Simulation summary

Task: estimate the r2SCAN+rVV10 result for a surface Mo atom (bonded to O and 10 Mo, and to 2 N of the adsorbate; 1.1 Å below the adsorbate-free surface's top heavy atom) beside intact adsorbed benzotriazole on Mo(110), with half a layer of O in threefold hollows (2×1) (coverage 0.89 per nm²).
Answer: Mo–O bond length 2.07 Å, min. Mo-Mo bond distance 2.63 Å, longest Mo–Mo bond length 3.17 Å, shortest Mo–N bond length to the adsorbate 2.30 Å and largest Mo(surface)–N(adsorbate) bond distance 2.65 Å